First-principles data

GGA-PBEsol predicts that ordered Mg2PtSn0.5Ge0.5 (space group P-6m2) has a lowest zone-centre optic mode frequency (negative when imaginary) of 54.97 cm-1.